| Compound | Symmetry | System | Functional | Remark | Result | observed |
|---|---|---|---|---|---|---|
| monoclinic iron germanide(510) slab | - | - | r2SCAN | - | work function 4.42 eV | - |
| Mg3IrO6(01-15) slab | R3 | - | r2SCAN | may be polar | surface energy 1.53 J/m2 | - |
| BeSnP2 | I-42d | - | HSE06 | - | calculated least direct gap 1.74 eV; calculated band gap with spin-orbit coupling 1.59 eV | - |
| Ba6Sb3O2 | I4/mmm | (001) surface | r2SCAN | - | work function 3.23 eV | - |
| Zr2SeS2(131) slab | C2/m | - | r2SCAN | - | work function 3.86 eV | - |
| Hg2SnSiP4 | I-4 | - | r²SCAN+rVV10 | - | energy of formation -0.06 eV/atom | - |
| Au3Sb(NO2)4(NO3)16 | P-1 | - | HSE06+D3 | - | volume 13.3 Å³/atom | - |
| Ga4V2O9 | C2/m | - | r²SCAN+U | - | net moment 0.00 μB/atom | - |
| CrRuP | Pnma | - | r2SCAN | - | shear modulus 111 GPa; Young's modulus 279 GPa | - |
| BiMg2VO6 | Cmcm | - | HSE06 | - | volume 13.3 Å³/atom | - |
| MgCd4Te5(132) slab | I-4 | - | r2SCAN | - | surface energy 0.29 J/m2 | - |
| beta-manganese pyrovanadate | C2/m | - | r²SCAN+U | - | energy of the cheapest swap of two unlike atoms 1.75 eV | - |
| Pr4UN5 | I4/m | neutral N-site vacancy | r²SCAN+rVV10 | 4f moments left out | change of the net moment by a vacancy 0.06 μB | - |
| Li2Ga7 | Cm | - | r2SCAN | - | volume 18.9 Å³/atom | - |
| orthorhombic LaGaO3 | Pnma | - | r2SCAN | - | density 7.18 g/cm³; energy above competing phases -15 meV/atom; cohesive energy 6.00 eV/atom | density 7.208 g/cm³ (perovskite, from unit-cell volume) |
| Mg15MnS16(100) slab | Im-3m | - | r2SCAN | - | surface energy 0.50 J/m2 | - |
| AgScSe2 | P-3m1 | temperature: 300 | Boltzmann equation in PET-MAD, on a structure that the potential relaxed and DFT didn't | - | mean lattice thermal conductivity at 300 K by the Boltzmann equation in a learned potential 1.11 W/(m K); lattice thermal conductivity in its best direction at 300 K by the Boltzmann equation in a learned potential 1.32 W/(m K); lattice thermal conductivity in its worst direction at 300 K by the Boltzmann equation in a learned potential 0.67 W/(m K); ratio of the best direction's lattice thermal conductivity to the worst's at 300 K by the Boltzmann equation in a learned potential 1.96; mean lattice thermal conductivity with one isotope of each element at 300 K by the Boltzmann equation in a learned potential 1.11 W/(m K); mean width of the phonons, as a share of their frequency, at 300 K by the Boltzmann equation in a learned potential 7.55 % | - |
| ScTi | P-6m2 | - | r²SCAN+rVV10 | - | bulk modulus 73 GPa | - |
| Si2BP | I-42d | - | an optimally tuned hybrid (PBE-based) | - | calculated excess of the least direct gap over the band gap, by the optimally tuned hybrid 0.00 eV; tuned share of exact exchange at short range 19.5 %; spread of the Wannier function that it's tuned on 1.90 Å² | - |
| Li3Mn3Ti2O10 | P-1 | neutral O-site vacancy, O-rich | r²SCAN+U | - | defect formation energy 3.28 eV | - |
| PdIn2 | Fm-3m | - | r²SCAN+rVV10 | - | shear modulus 29 GPa; Young's modulus 78 GPa | - |
| Li2Ga2TeS3 | C2 | - | r²SCAN+rVV10 | - | net moment 0.00 μB/atom | - |
| Ag2MgSiSe4(001) slab | I-42m | - | r2SCAN | - | ionization energy 5.14 eV | - |
| Pb3TiO5 | P21 | - | G0W0 with spin-orbit coupling | - | calculated band gap 3.75 eV | - |
| Ba2GaGeP | P21/m | - | r2SCAN | - | energy of formation -0.86 eV/atom | - |
| NaBi3O4Br2 | Amm2 | - | the study of doping limits (r²SCAN, against HSE06's band edges) | - | n-type doping limit below the conduction-band bottom 0.21 eV; p-type doping limit above the valence-band top 1.47 eV | - |
| Ca4In2N | I41/amd | (101) surface | r2SCAN | on (101), next to Ca, In and N | energy of N2's fragments side by side in r2SCAN -0.48 eV | - |
| Pd8Ga2Te | C2/m | - | r2SCAN | - | volume 15.8 Å³/atom | - |
| Ni5Si3 | P63/mcm | - | r2SCAN | - | bulk modulus 187 GPa | - |
| barium pyroborate (Ba2B2O5) | P21/c | (001) face | r2SCAN | - | adsorption energy of H2O on a metal or metalloid ion -0.87 eV; adsorption energy of NH3 on a metal or metalloid ion -0.59 eV; adsorption energy of H2O on a metal or metalloid ion less that of NH3 -0.28 eV | - |
| HfMoO4 | C2/m | neutral O-site vacancy | r²SCAN with the RPA's correction | - | energy of a vacancy of O with the RPA's correction 4.40 eV | - |
| aluminum monoselenide (AlSe) | R3m | - | rev-vdW-DF2 | - | volume 25.1 Å³/atom | - |